Simulation summary

When the gas-phase dissociative ionization e⁻ + i-Si4H10 → Si(SiH3)3⁺ + H + 2 e⁻ is calculated with CCSD(T)//ωB97X-D3(BJ) (remark: not checked against measurements), the thermochemical threshold energy at 0 K is 10.83 eV.

We ran HSE06 on r2SCAN geometries on an In atom (bonded to 6 O at 2.15 to 2.25 Å) in amorphous In-Zn oxide (In:Zn = 5:1) (defect-free, quenched sample 2) (remark: such values missed their lab check, which had only other elements; a learned potential made the glass) and found that its quadrupole coupling C_Q of ¹¹⁵In is 131 MHz.

When one Xe atom in organosilicate glass (SiCOH) with CH3/Si = 1/3 (Si30C10O55H30 model) (transition-state structure in one cell's limiting constriction, whose centre lies 2.05 Å from the nearest atom of the undistorted network, shortest contact 2.82 Å from guest Xe to host H) is calculated with r2SCAN+rVV10 (remark: the glass is a bond-switching model), the harmonic wavenumber of the guest with the glass held still (highest mode) is 110 cm-1 and the harmonic wavenumber of the guest with the glass held still (2nd highest mode) is 80 cm-1.

When the third transition state in the aqueous cleavage of the Si-O bond of SiF3-OB(OH)2 (a cluster model of borosilicate glass) by HF (3 further explicit waters, etchant at 1 mol/L, associative path; at this point: H transfer) is calculated with B3LYP-D4/C-PCM, the Si-O distance (bond to the leaving group) is 1.827 Å and the magnitude of the imaginary frequency is 545 cm-1.

When the etch step (*N)3Si(NH2) + HF(g) + NH3(g) → (*N)3SiF + NH3(g) + NH3(g) (HF replacing NH2, with NH3 as the proton's relay) on a-Si3N4 (NH2 areal density = 4.3 nm⁻², NH areal density = 4.3 nm⁻²) (Si site, reactant r(Si-N) = 1.73, 1.73, 1.79, 1.79 Å, rupture of the 1.73 Å bond, A_cell = 1.16 nm²) is calculated with r2SCAN+rVV10 (remark: its edge-sharing tetrahedra may be unusually reactive; one patch of a glass that a learned potential made; one site of one small amorphous model; the surface is metastable, as it has a lower form), the length of the new Si-F bond in the product is 1.60 Å.

When an O atom (bonded to 2 In and 2 Zn at 1.92 to 2.26 Å) in amorphous In-Ga-Zn oxide (In:Ga:Zn = 5:1:6) (defect-free, quenched sample 4) is calculated with LAK on r2SCAN geometries (remark: such values missed their lab check; a learned potential made the glass; the sign means little, as η is near 1), the quadrupole coupling C_Q of ¹⁷O is -1.87 MHz.

We ran LAK on r2SCAN geometries on an In atom (bonded to 5 O; to 6 O without the defect; 2.74 Å from the defect) at an O vacancy (charge +2; the missing O was bonded to 3 In and 1 Ga; nearest metals In at 2.0 Å, In at 2.4 Å, In at 2.7 Å, Ga at 2.9 Å and In at 3.2 Å) in amorphous phase of In-Ga-Zn-O with 4:2:3 cation stoichiometry (remark: such values missed their lab check, which had only other elements; a learned potential made the glass) and found that its quadrupole coupling C_Q of ¹¹⁵In is 349 MHz.

We ran transition-state theory on r2SCAN+rVV10 on the reaction C2H5O* + H2 → EtOH + H* at a full inhibitor layer of ethanol (bound by EtOH → C2H5O* + ½ H2; 5.7 per nm²) on bare Ru(0001) (1.57 nm² cell, gas at 10 Pa) (remark: this method missed its lab check on layers' densities and losses) and found that its Arrhenius activation energy of desorption of the gaseous product (250 °C) is 0.74 eV, its log10 of the prefactor of desorption of the gaseous product in s⁻¹ (250 °C) is 17.5 and its log10 of the rate constant of desorption of the gaseous product in s⁻¹ (250 °C) is 10.4.

We ran PBEsol on HSE06 geometries on interstitial H (charge -1; 5.4 Å into the amorphous Al2O3 from the interface; nearest its centre are H at 0.0 Å, Al at 1.6 Å and Al at 1.9 Å) in a stack of all-amorphous Al2O3-on-SiO2 stack (remark: atoms' shifts narrowly missed their lab check; one small model of the interface; includes a wider rearrangement of the stack; atoms move off their sites) and found that its initial-state O 1s binding-energy shift caused by the defect (one atom 2.8 Å from the defect's centre) is -0.36 eV, its initial-state O 1s binding-energy shift caused by the defect (one atom 2.9 Å from the defect's centre) is -0.33 eV, its initial-state O 1s binding-energy shift caused by the defect (one atom 3.0 Å from the defect's centre, the lower in value of 2 sorts there) is -0.41 eV, its initial-state O 1s binding-energy shift caused by the defect (one atom 3.0 Å from the defect's centre, the higher in value of 2 sorts there) is -0.35 eV, its initial-state Al 2p binding-energy shift caused by the defect (one atom 3.2 Å from the defect's centre) is -1.00 eV and its initial-state O 1s binding-energy shift caused by the defect (one atom 3.2 Å from the defect's centre, the lower in value of 2 sorts there) is -0.32 eV.

We ran HSE06 ΔSCF on r2SCAN+rVV10 geometries on a C atom (in C6H16HfN2; bonded to 2 H, N and C; C-N 1.45 Å, C-C 1.52 Å) of the adsorbed product of the step O-H* + O-Hf(NEtMe)3* → (O)2Hf(NEtMe)2* + HNEtMe (earlier: Hf(NEtMe)4 binds at O-H and loses NEtMe as HNEtMe) on hydroxyl-terminated α-Al2O3(0001) at a bridging OH coverage of 15.3 nm⁻² (surface coverage 0.73 nm⁻²) (remark: not checked against measurements; the product may have lower forms) and found that its core-level C 1s binding-energy shift (relative to C bonded to 2 H, N and C in gaseous Hf(NEtMe)4) is -1.16 eV.

When CoSi2 (553) (fluorite-type, no reconstruction, stepped surface with (111) terraces ending in a full Si-Co-Si layer, edge termination ranked second in stability by PBEsol at the midpoint of the chemical potential range, minimum coordination number 4 (on Si), 1 extra Si atom per period with respect to the crystal and its terraces) is calculated with r2SCAN+rVV10 on rescaled PBEsol geometries (remark: not checked against measurements), the surface energy (chemical potentials midway between the pure elements' limits) is 2.26 J/m².

We ran r2SCAN+rVV10 on a Pca2_1 ZrO2 (011) slab in vacuum (8 cation layers) (P ∥ c, 2 H2O(ads) per face, 38 Å² cell) (remark: not checked against measurements; it may have no barrier to the lower form; only metastable) and found that its mean bond length of O bound to 2 cations (at the polarization's negative face) is 2.05 Å, its mean Bader charge of O bound to 2 cations (at the polarization's negative face) is -1.29 e, its mean bond length of O bound to 3 cations (at the polarization's negative face) is 2.10 Å, its mean Bader charge of O bound to 3 cations (at the polarization's negative face) is -1.29 e, its mean bond length of OH bound to 1 cation (at the polarization's negative face) is 2.06 Å and its mean Bader charge of OH bound to 1 cation (at the polarization's negative face) is -0.68 e.

When N-substituted GaAs (F-43m, As-site dopant fraction 6.25%, dopant concentration 1.4×10²¹ cm⁻³) (neutral dopants arranged periodically, fixed undoped r2SCAN cell, without spin-orbit interaction) is calculated with DFT (r2SCAN) (remark: the same calculation in HSE06 missed its lab check), the calculated change in the band gap on doping (between the host-like band edges) is -0.661 eV.

We ran PBE0-D3(BJ)/SMD//B3LYP-D4 on SiF(OSiH3)3 + NH2OH → SiF(ONH2)(OSiH3)2 + SiH3(OH) (in water) (1 M undissociated species in pure water, implicit solvent only) (remark: checked against only a few measurements) and found that its Gibbs energy of reaction at 25 °C is 22.7 kJ/mol.

We ran ωB97M-V//r2SCAN+rVV10 on TeEt2 adsorbed on α-cristobalite SiO2(101) with 4.9 single silanols per nm² (coverage 0.61 × 10¹⁴ cm⁻², molecular state) (remark: the same calculation in r2SCAN+rVV10 missed its lab check) and found that its adsorption energy (negative if bound) is -0.70 eV.

We ran transition-state theory on rev-vdW-DF2//r2SCAN+rVV10 on the reaction PCl3 → PCl2* + Cl* (opening one of the surface's Si-Si bonds) on dimerized Si(100)-(2×1) surface saturated with one Cl atom per dimer atom (lateral cell area 1.18 nm², under 10 Pa of gas) (remark: this method missed its lab check on sticking probabilities; the product can fall back, so it assumes a further step that takes 1 s) and found that its log10 of the net rate per site in s⁻¹, ignoring competing reactions (150 °C) is -26.9, its log10 of the net rate per site in s⁻¹, ignoring competing reactions (250 °C) is -24.3, its log10 of the net rate per site in s⁻¹, ignoring competing reactions (350 °C) is -22.5 and its log10 of the net rate per site in s⁻¹, ignoring competing reactions (450 °C) is -21.2.

We ran a collision-limit estimate on ωB97M-V//PBE0-D3(BJ) on the gas-phase reaction [Mg(nPr)2]2 → 2 Mg(nPr)2 (remark: not checked against measurements) and found that its log10 of an upper bound on the high-pressure rate constant in s⁻¹ (200 °C) is 7.4, its log10 of an upper bound on the high-pressure rate constant in s⁻¹ (300 °C) is 9.6 and its log10 of an upper bound on the high-pressure rate constant in s⁻¹ (400 °C) is 11.2.

We ran r2SCAN+rVV10 on rescaled rev-vdW-DF2 geometries on the N_Al defect 5.5 Å beneath the Al-terminated (110) surface of γ-TiAl ((hkl) based on the 4-atom cell, N displaced from the site after relaxation) (remark: the same calculation in rev-vdW-DF2 missed its lab check on pure metals; the slab may have a lower magnetic state) and found that its substitution energy (N taken from gaseous NH3 minus 3/2 H2, Al returned to solid Al) is 0.97 eV.

When BaAg5 (space group #191) (single-crystalline, (0001) top surface, I ∥ [11-20], specularity parameter p = 0 at all surfaces) is calculated with r2SCAN + a Boltzmann size-effect model (remark: not checked against measurements; its bulk resistivity comes from a calculation that missed its lab check), the thin-film resistivity at 295 K (5 nm thick) is 61.2 μΩ cm, the thin-film resistivity at 295 K (10 nm thick) is 50.1 μΩ cm and the thin-film resistivity at 295 K (20 nm thick) is 43.9 μΩ cm.

We ran r2SCAN-D4/SMD//B3LYP-D4 on the acid hydrolysis reaction of Si(OH)3-OAl(OH)2(H2O) with H3O⁺ (aqueous Si–O cleavage, Al silicate cluster model) (3 additional explicit water molecules, 1 M etchant, associative mechanism) (remark: this method missed its lab check; in ωB97M-V/SMD it lies below a neighboring minimum, so is no barrier from that side; includes the metal's uptake of water; the metal may hold too few waters; forms with a further bridge, which can be much lower, were left out) and found that its Gibbs energy of the first transition state relative to the separated reactants (Si-O forms and 2 H transfers, 25 °C) is 37.4 kJ/mol.

When the three-layer (111) twin lamella in CdSe (space group #216) (both boundaries taken together) is calculated with DFT (r2SCAN) (remark: not checked against measurements), the fault energy is -1.2 mJ/m² and the fault energy before relaxation is -1.1 mJ/m².

We ran PBE0-D3(BJ) on r2SCAN+rVV10 geometries on the reaction Si-Si + HCl → Si-Cl + H-Si of one molecule with one Si-Si bond in hydrogenated amorphous silicon carbide (SiC:H) with 42% H (modelled as Si40C44H60) (at one 2.39 Å bond picked as typical, with the attacked Si bonded to 2 C and 2 Si, and the leaving Si to 1 H, 2 C and 1 Si at angles of 98°, 116° and 116° to the bond) (remark: barely checked against measurements; the glass is a bond-switching model; probably about 0.2 eV too low, to judge by coupled cluster on molecules) and found that its transition-state energy (relative to the free gas and the empty glass) is 1.33 eV and its activation barrier (from the molecule's lowest state beside the bond) is 1.27 eV.

When the reaction Ru(C6H6)(chd)(g) + 1/3 Si3H8(g) → RuSi(s) + 2 C6H6(g) + 7/3 H2(g) (chd: 1,3-cyclohexadiene) is calculated with rev-vdW-DF2 (remark: this method missed its lab check, putting depositions too far uphill), the electronic reaction energy is -2.48 eV, the reaction free energy with each gas at 1 bar (200 °C) is -4.50 eV, the reaction free energy with each gas at 1 bar (300 °C) is -4.86 eV and the reaction free energy with each gas at 1 bar (400 °C) is -5.22 eV.

We ran hybrid DFT (HSE06) on interstitial Cu (Cu(i)) diffusion in HfSiO4 (space group #141) (path: the lowest for long-range travel along one line, charge +2) (remark: the supercell may bias an open shell's anisotropy; not checked against measurements) and found that its lowest principal value of the saddle's elastic dipole less the ground state's orientation average (positive if it expands the crystal) is -0.5 eV, its middle principal value of the saddle's elastic dipole less the ground state's orientation average (positive if it expands the crystal) is 1.6 eV and its highest principal value of the saddle's elastic dipole less the ground state's orientation average (positive if it expands the crystal) is 2.0 eV.

We ran r2SCAN+rVV10 on the reaction MoCl5 → MoCl4* + Cl* at a full inhibitor layer of butylamine (bound by BuNH2 → C4H10N* + ½ H2; 5.9 per nm²), less one molecule per cell, on bare Mo(110) (1.54 nm² cell) and found that its reacting Mo-Cl distance at the transition state (shorter of two) is 3.23 Å, its reacting Mo-Cl distance at the transition state (longer of two) is 3.48 Å and its reacting Mo-Mo distance at the transition state is 2.94 Å.

When a freestanding 0.71 nm (111) film of Au (space group #225) (3-layer slab at 300 K, current in the [10-1] direction, from site projections within atomic spheres) is calculated with DFT (r2SCAN), the share of the ballistic conductance (layer 1 from the top) is 34.9 % and the share of the ballistic conductance (layer 2 from the top) is 30.1 %.

When MoClBr⁻ formation by electron attachment to gas-phase MoOClBr with loss of a neutral oxygen atom is calculated with PBE0-D3(BJ)//ωB97X-D3(BJ) (remark: not checked against measurements), the thermochemical threshold energy at 0 K is 3.94 eV.

We ran RPBE//rev-vdW-DF2 on CuCl adsorbed on Al-terminated θ-CuAl2(001) precovered with 15.7 Al per nm² (1.46 nm² cell) (remark: the same calculation in rev-vdW-DF2 missed its lab check on clean surfaces; the surface itself rearranges; an adsorbed state may be short-lived; it may split as it lands) and found that its adsorption energy (negative if bound) is -2.78 eV.

When interstitial H in zinc-blende GaAs (space group F-43m) (charge +1) is calculated with DFT (r2SCAN) (remark: rough, as an atom is too loosely held to be harmonic), the stretching force constant between H and As (the nearest As) is 13.1 eV/Å², the stretching force constant between H and Ga (the nearest Ga) is 1.0 eV/Å², the stretching force constant between H and Ga (the 2nd to 4th nearest Ga) is 0.1 eV/Å² and the stretching force constant between H and As (the 2nd to 4th nearest As) is 0.5 eV/Å².

When a nearest-neighbor B(Ge)–v(Ge) pair in Ge (at the measured lattice, charge 0, spin 1/2, about Cs symmetry, nucleus: Ge with 3 Ge at 2.45 to 2.47 Å, with the most spin) is calculated with DD-PBE0 on HSE06 geometries (remark: sensitive to the k-mesh), the net spin on the atom (in its Voronoi cell) is 0.365 electrons.

When an O atom (bonded to 2 In and 1 Zn at 1.85 to 2.07 Å) in amorphous phase of In-Ga-Zn-O with 2:2:1 cation stoichiometry (melt-quench model no. 6, without defects) is calculated with HSE06 on r2SCAN geometries (remark: such values missed their lab check; a learned potential made the glass), the quadrupole coupling C_Q of ¹⁷O is 4.61 MHz.

We ran ωB97M-V//ωB97X-D3(BJ) on the gas-phase dissociative ionization e⁻ + InMe2(Me-amd) → InMe2⁺ + Me-amd + 2 e⁻ (Me-amd: N,N'-dimethylacetamidinato) (remark: not checked against measurements) and found that its thermochemical threshold energy at 0 K is 9.46 eV.